DFT results

Compound  Space group  Theory  Bulk modulus [GPa]
TaP3  Imm2  DFT-r2SCAN  141